First-principles data

Within r2SCAN+rVV10, the Cu2ZnSnTeSe3 (1 1 1) surface (P1, no. 1) (remark: may be polar) is found to have a surface formation energy of 0.58 J/m2.

The (100) surface of P (C2/m) was studied in r2SCAN+rVV10, where its surface formation energy equals 0.13 J/m2.